First-principles data

With DD-r²SCANH with spin-orbit coupling, we obtain for orthorhombic NaSi3As3 (Cmc2_1) a theoretical band gap Eg of 1.67 eV.
With HSE06 hybrid DFT, we obtain for Cd4SeS3 (R3m) a theoretical band gap Eg of 1.71 eV.
With HSE06 hybrid DFT, we obtain for triclinic K2SiS4 (P-1) a theoretical band gap Eg of 3.60 eV.
Calculations on CdSb2I2 (R-3m) with HSE06 hybrid DFT yield a theoretical band gap Eg of 1.23 eV.
With HSE06 hybrid DFT, we obtain for Zn2SiO4-III (Pnma) a theoretical band gap Eg of 4.66 eV. When Zn2SiO4 (willemite, R-3) is measured, the band gap is 5.4 eV.
Calculations on tetragonal CdGa2SiP4 (I-4) with DD-r²SCANH with spin-orbit coupling yield a theoretical band gap Eg of 1.89 eV.
With HSE06 hybrid DFT, we obtain for hexagonal Be2W3O8 (P6_3mc) a theoretical band gap Eg of 2.72 eV.
With r2SCAN meta-GGA, we obtain for tetragonal ordered Cd0.5Zn0.5Ga (P4_2/mnm) a theoretical band gap Eg of 0.00 eV.
Calculations on monoclinic Gd2FeIrB4 (P2_1/m) with HSE06 hybrid DFT yield a theoretical band gap Eg of 0.00 eV.
Calculations on monoclinic Na4ZnO3 (Cc) with DD-r²SCANH with spin-orbit coupling yield a theoretical band gap Eg of 4.38 eV.
Calculations on cubic Na3BiSe3 (P2_13) with HSE06 hybrid DFT yield a theoretical band gap Eg of 2.53 eV.
Calculations on hexagonal LaSbSiO6 (P-6c2) with HSE06 hybrid DFT yield a theoretical band gap Eg of 5.69 eV.
With HSE06 hybrid DFT, we obtain for full-Heusler Ru2ZrSn a theoretical band gap Eg of 0.48 eV.
With HSE06 hybrid DFT, we obtain for monoclinic K2LiVO4 (P2_1) a theoretical band gap Eg of 5.63 eV.
Calculations on AgTe7 (C2) with HSE06 hybrid DFT yield a theoretical band gap Eg of 0.84 eV.
Calculations on rhombohedral CaHf(BO3)2 (R-3) with HSE06 hybrid DFT yield a theoretical band gap Eg of 6.99 eV.
Calculations on monoclinic Be2B2O5 (C2) with HSE06 hybrid DFT yield a theoretical band gap Eg of 8.50 eV.
Calculations on tetragonal Sr3LaSi8 (P-4m2) with r2SCAN meta-GGA yield a theoretical band gap Eg of 0.00 eV.
Calculations on triclinic Sr4HfN4 (P-1) with r2SCAN meta-GGA yield a theoretical band gap Eg of 1.25 eV.
With GW (G₀W₀@r²SCAN), we obtain for orthorhombic Rb2Te2 (Pbam) (start: r²SCAN) a theoretical band gap Eg of 1.74 eV.
Calculations on monoclinic ordered K0.75Na0.25GaO2 (P2_1/c) with HSE06 hybrid DFT yield a theoretical band gap Eg of 4.86 eV.
Calculations on PbPoO3 (R3c) with HSE06 hybrid DFT yield a theoretical band gap Eg of 3.71 eV.
With HSE06 hybrid DFT, we obtain for rhombohedral SrSnO3 (R-3) a theoretical band gap Eg of 4.55 eV. As measured, SrSnO3 (orthorhombic, Pnma) has an optical gap of 3.88 eV (powder, UV-Vis reflectance).
Calculations on rhombohedral MgAl3(NO2)F12 (R-3m) with HSE06 hybrid DFT yield a theoretical band gap Eg of 5.55 eV.